{"compound": "TiPtZn2", "space_group": "Fm-3m", "system": "(100) surface", "method": "r2SCAN", "surface energy [J/m²]": 1.4}
{"compound": "Sn3Zn4K3Rb3Se13", "space_group": "R3m", "system": "(01-12) surface", "method": "r2SCAN+rVV10", "remark": "may be polar", "surface energy [J/m²]": 0.3}
{"compound": "sodium silver telluride (NaAgTe)", "space_group": "Pnma", "system": "(112) surface", "method": "r2SCAN+rVV10", "surface energy [J/m²]": 0.5}
{"compound": "TaSn7Ag16Te8S16", "space_group": "P1", "system": "(1-10) surface", "method": "r2SCAN+rVV10", "remark": "perhaps lowered by a distortion", "surface energy [J/m²]": 0.4}
{"compound": "intermetallic Lu3Pt4", "space_group": "R-3", "system": "(41-50) surface", "method": "r2SCAN", "surface energy [J/m²]": 1.4}
{"compound": "intermetallic Sc4Pd3In", "space_group": "R-3m", "system": "(11-20) surface", "method": "r2SCAN", "surface energy [J/m²]": 1.2}
{"compound": "L12 Ni3Fe", "space_group": "Pm-3m", "system": "(110) surface", "method": "r2SCAN", "surface energy [J/m²]": 2.6}
{"compound": "zirconium aluminum nitride (Zr6AlN)", "space_group": "R-3", "system": "(3-2-12) surface", "method": "r2SCAN", "surface energy [J/m²]": 1.6}
{"compound": "Ti6ZnSb", "space_group": "Pm-3", "system": "(111) surface", "method": "r2SCAN", "surface energy [J/m²]": 1.7}
{"compound": "ZnCu2SiTe2Se2", "space_group": "C2", "system": "(20-1) surface", "method": "r2SCAN+rVV10", "remark": "may be polar", "surface energy [J/m²]": 0.6}
{"compound": "lead lanthanum bromide (PbLa2Br2)", "space_group": "P-3m1", "system": "(0001) surface", "method": "r2SCAN+rVV10", "surface energy [J/m²]": 0.1}
{"compound": "hafnium tungsten silicide (HfWSi)", "space_group": "Pnma", "system": "(210) surface", "method": "r2SCAN", "surface energy [J/m²]": 2.4}
{"compound": "Zn16GeSi16Sb31", "space_group": "C2", "system": "(20-1) surface", "method": "r2SCAN", "surface energy [J/m²]": 0.7}
{"compound": "Ir3Ge7-type molybdenum antimonide", "system": "(321) surface", "method": "r2SCAN", "surface energy [J/m²]": 1.1}
{"compound": "molybdenum indium aluminum antimonide (MoIn3Al8Sb12)", "space_group": "P1", "system": "(1-10) surface", "method": "r2SCAN+rVV10", "surface energy [J/m²]": 0.7}
{"compound": "copper zinc sulfide (CuZnS2)", "space_group": "I-42d", "system": "(211) surface", "method": "r2SCAN", "surface energy [J/m²]": 0.6}
{"compound": "Nb8SnCo8Sr15O48", "space_group": "C2", "system": "(001) surface, non-spin-polarized", "method": "r2SCAN+U", "surface energy [J/m²]": 1.4}
{"compound": "K2CuCl5", "space_group": "I4mm", "system": "(213) surface", "method": "r2SCAN+rVV10", "remark": "may be polar", "surface energy [J/m²]": 0.2}
{"compound": "cesium thallium oxide (CsTlO2)", "space_group": "P63/mmc", "system": "(11-22) surface", "method": "r2SCAN", "surface energy [J/m²]": 0.3}
{"compound": "AgCdGaTe3", "space_group": "Cc", "system": "(101) surface", "method": "r2SCAN+rVV10", "surface energy [J/m²]": 0.4}
{"compound": "Ta5Nb5Mo2", "space_group": "C2/m", "system": "(40-1) surface", "method": "r2SCAN", "surface energy [J/m²]": 2.6}
{"compound": "LiRhIn2", "space_group": "Fm-3m", "system": "(111) surface, another cut", "method": "r2SCAN", "surface energy [J/m²]": 0.9}
{"compound": "YBO3 (yttrium borate)", "space_group": "Cmcm", "system": "(110) surface", "method": "r2SCAN", "surface energy [J/m²]": 0.8}
{"compound": "magnesium titanium nitride (MgTi5N6)", "space_group": "C2/m", "system": "(131) surface", "method": "r2SCAN", "surface energy [J/m²]": 1.4}
{"compound": "RuSi4P4", "space_group": "P1", "system": "(11-1) surface", "method": "r2SCAN", "surface energy [J/m²]": 1.4}
{"compound": "intermetallic Mo3Ni", "space_group": "Pm-3n", "system": "(210) surface, non-spin-polarized", "method": "r2SCAN", "surface energy [J/m²]": 3.0}
{"compound": "intermetallic La2Ni2Ag", "space_group": "Immm", "system": "(112) surface, non-spin-polarized", "method": "r2SCAN+rVV10", "surface energy [J/m²]": 1.1}
{"compound": "Ti3Ir3Al2", "space_group": "R3m", "system": "(11-20) surface", "method": "PBEsol", "surface energy [J/m²]": 2.2}
{"compound": "intermetallic SmNi2Sn2", "space_group": "P21/m", "system": "(103) surface, non-spin-polarized", "method": "r2SCAN", "surface energy [J/m²]": 1.1}
{"compound": "magnesium cadmium telluride (MgCd4Te5)", "space_group": "P3m1", "system": "(10-10) surface", "method": "r2SCAN+rVV10", "surface energy [J/m²]": 0.3}
{"compound": "Pd4GeSb", "space_group": "Pnma", "system": "(001) surface", "method": "r2SCAN", "surface energy [J/m²]": 1.0}
{"compound": "intermetallic Hf3Ag4Ga4", "space_group": "Immm", "system": "(001) surface", "method": "r2SCAN", "surface energy [J/m²]": 1.4}